## intermetallic TaNbAu3 (Cmcm)
PBEsol results
wavenumber of the lowest-lying optical phonon at the Brillouin zone centre (negative if imaginary): 60.85 1/cm